DFT results

HSE06 hybrid DFT run on SbOCl (Pnma) finished: calculated band gap = 3.2 eV
r2SCAN+D4 run on CuI (P4/nmm) finished: calculated band gap = 2.1 eV; vs lab value: CuI (γ, F-43m): band gap 3.1 eV (direct)